Computed values

AgMnO2 (space group C2/m)
functional: r2SCAN+U
computed direct gap Eg^dir: 1.36 eV